F_i point defect near the interface of a-Al₂O₃ on a-InGaZn₄O₇, on the a-Al₂O₃ side, 3.7 Å from interface 1, bonds to Al: 1 at charge +1, 2 at charge -1 / HSE06 (remark: one site in one model; the glass itself may hold the carrier; includes a wider rearrangement of the stack; involves a charge at which the stack's own anions bond to each other; the defect moves or rebonds away from this site; its depth differs with its charge; this method missed its lab check) / transition level above valence band of amorphous InGaZn4O7 (+1/-1): 0.90 eV / transition level below conduction band of amorphous InGaZn4O7 (+1/-1): 1.57 eV / transition level above valence band of amorphous Al2O3 (+1/-1): 0.96 eV / transition level below conduction band of amorphous Al2O3 (+1/-1): 4.47 eV
substitutional magnesium (Mg_Hf) near the interface in an amorphous HfO₂-on-InGaZn₄O₇ stack, both layers amorphous, interface 1, depth 0.7 Å into a-HfO₂, 5 oxygen neighbors / TASK (remark: one site in one model; a metastable level in HSE06; not converged with the cell's size; the same calculation in HSE06 missed its lab check) / transition level above valence band of amorphous InGaZn4O7 (-1/-2): 0.62 eV